According to HSE06 hybrid DFT, monoclinic Ir2BiSbP2 (space group P21) has a CBM effective mass of 0.42 m_0.
At the DFT (PBEsol) level, Cs2VOF5 (space group I4mm) (remark: doubtful) shows a CBM effective mass of 8.28 m_0.
According to mBJ, CsRbLi4Sb2 (space group Pmm2) has a CBM effective mass of 0.34 m_0.
At the DFT (PBEsol) level, K3BO3 (space group P63/m) shows a CBM effective mass of 0.82 m_0.